Computed values

DFT-PBEsol run on a CuInP2S6-type monolayer of AgBiP2Se6 at the transition state of uniform reversal with its dipole like the polar form's, the polar form is taken with its dipole pointing up, in an applied vertical field D/ε0, positive upward, atoms held fixed (remark: not checked against measurements) finished: energy relative to its polar form at 2 V/nm = 50.05 meV per 10-atom cell